First-principles data

With r2SCAN ΔSCF on r2SCAN+rVV10 geometries, we obtain for a surface Ge atom (bonded to 3 Ge, and to Zn of the adsorbate; 0.4 Å below the adsorbate-free surface's top heavy atom; one of 2 alike) beside the adsorbed product of the step ZnEt* → Zn* + Et* (earlier: ZnEt2 dissociates at its bond to Et) on bare Ge(100), with buckled dimers (p(2×2)) (coverage 0.78 per nm²) (remark: its lab check passed, but had no case like this; a 3p hole stands in for the 3d one; the product may have lower forms) a BE(Ge 3d5/2) relative to E$_{vac}$ of the surface prior to adsorption (single-line experimental calibration) of 33.58 eV, a Ge 3d5/2 core-level shift with respect to the substrate line of -0.22 eV, a Ge 3d5/2 CLS in the initial-state approximation, relative to the substrate peak of -0.12 eV and a Ge 3d5/2 XPS shift due to final-state effects, measured from the substrate's own peak of -0.10 eV.